Calculated properties

silicon (100) surface in the 2×1 reconstruction with one hydrogen atom at each end of every dimer, etch step (*Si)2(*SiH)SiH + Br(g) → (*Si)2(*SiH)Si• + HBr(g) (Br• taking H), in-plane cell area of 1.18 nm² by r²SCAN+rVV10 (remark: the saddle may be that of another motion) => zero-point correction to the activation barrier (from the start of the path) 0.01 eV
amorphous Si3N4 with 4.3 F and 4.3 NH per nm², etch step (*N)SiF3 + HF(g) + HF(g) → *NH + HF(g) + SiF4(g) (HF breaking the last Si-N back bond, with a second HF as the proton's relay; once the site has reacted with 2 HF), at the Si that starts bonded to F at 1.57, F at 1.57, F at 1.58 and N at 1.68 Å, whose 1.68 Å bond breaks, 1.16 nm² cell by r²SCAN+rVV10 (remark: a proton is already shared or passed in the adsorbed state; one patch of a glass that a learned potential made; one site of one small amorphous model; the reference surface relaxed to a lower form; the surface is metastable, as it has a lower form) => ZPE correction to the activation energy from the adsorbed state -0.08 eV, ZPE correction to the coadsorption energy of both molecules before reaction 0.17 eV
hydroxylated α-Al2O3(0001), with 15.3 bridging OH per nm², reaction O-H* + TiI4 → O-TiI3* + HI (first ligand exchange), simulation cell of area 1.37 nm² by r²SCAN+rVV10 => zero-point energy correction to the activation barrier from the adsorbed state -0.04 eV, ΔZPE (separated reactants → transition state) -0.03 eV, ZPE correction to the pre-reaction adsorption energy 0.01 eV, ZPE correction to the reaction energy from separated reactants to separated products -0.18 eV
otherwise clean Ge(001)-2×1, strained by −1.5% in its plane, reaction SiH2Cl* → SiHCl* + H* (decomposition of an adsorbed fragment; the group's H moves to a surface Ge atom that is three or more bonds from its site, and its Si atom bonds to a surface Ge atom that is two bonds from its site) at the two atoms of one dimer (Ge-SiH2Cl and Ge-Cl), 2.48 nm² cell by r²SCAN+rVV10 (remark: other bonds change too; the reference surface relaxed to a lower form; the surface rearranged as it relaxed) => ZPE correction to Ea -0.06 eV
α-cristobalite SiO2(101) with a single-silanol density of 4.9 nm⁻², reaction O-Ge(OEt)3* + Se(SiMe3)2 → O-Ge(OEt)2(Se(SiMe3))* + SiMe3(OEt) (ligand swap with a co-reactant; following O-H* + Ge(OEt)4 → O-Ge(OEt)3* + EtOH; the grafted Ge is bonded to one O of the surface), simulation cell of area 1.63 nm² by r²SCAN+rVV10 => zero-point energy correction to the activation barrier from the adsorbed state -0.03 eV, ΔZPE (separated reactants → transition state) -0.03 eV, ZPE correction to the pre-reaction adsorption energy 0.00 eV, ZPE correction to the reaction energy from separated reactants to separated products 0.00 eV